First-principles data

Formula & Symmetry & System & Theory & Result \\
\hline
K2Mg2Si2O7 & P-31m & - & LAK & formation energy -2.87 eV atom⁻¹ \\
D019 WCo3 & P63/mmc & -2% biaxial strain in the (0001) plane & HSE06 hybrid DFT & electronic DOS in a window of about ±0.2 eV centered on the Fermi energy 0.203 states/eV per atom; degree of spin polarisation around E_F -25.70 %; largest local spin magnetic moment μ_spin 1.149 μB \\